Simulation summary

1. TiNb2CN2 in Cm: rev-vdW-DF2 (remark: doubtful: it includes the strain energy of another functional's geometry) formation enthalpy -1.06 eV per atom